Compound  Symmetry  Case  Functional  Remark  ħω_p of the lowest plasmon (most conductive polarisation or polarisation average) [eV]
HoMn₂  P6₃/mmc  -  r2SCAN, for the best-conducting or the mean polarisation  -  14.05
PtInGe  F-43m  -  r2SCAN, for the best-conducting or the mean polarisation  above a zero of ε1 at 2.26 eV that is too damped to count  13.99
HfMnGe  P-62m  -  r2SCAN, for the best-conducting or the mean polarisation  above a zero of ε1 at 1.15 eV that is too damped to count  18.43
Mg₂Ir₆B  Fm-3m  wavelength: 633, thickness: 10  PBEsol, for the best-conducting or the mean polarisation  above a zero of ε1 at 4.59 eV that is too damped to count  16.31
RbNi₄As₃  P4/mmm  wavelength: 633, thickness: 10  PBEsol, for the best-conducting or the mean polarisation  above a zero of ε1 at 3.75 eV that is too damped to count  13.57
Ca₄Au₅Ge₃  Cm  -  r2SCAN, for the best-conducting or the mean polarisation  above a zero of ε1 at 0.74 eV that is too damped to count  12.52
Sc₂BiSe  R-3m  -  r2SCAN+rVV10, for the best-conducting or the mean polarisation  above a zero of ε1 at 1.32 eV that is too damped to count  16.36
μ-Mo₆Fe₇  -  -  r2SCAN, for the best-conducting or the mean polarisation  -  10.05